DFT results

At the HSE06 ΔSCF on r2SCAN geometries level, an In atom (neighbours O at 2.10, 2.12, 2.14 and 2.23 Å; H at 1.81 Å; nearest metal Ga at 3.16 Å; 1.81 Å from the defect) at interstitial H (charge -1; as H on metal; nearest metals In at 1.8 Å, In at 2.1 Å, Zn at 2.9 Å, In at 3.4 Å and In at 3.5 Å) in low-density a-InGaZnO4 model with ρ = 5.53 g·cm⁻³ (remark: not checked against measurements; a learned potential made the glass; usually not the lowest form at this charge; without the cell's charged background, about 0.2 eV higher per unit of positive charge) shows an In 3d core-level shift (CLS) from the mean In binding energy in the pristine film of -0.09 eV.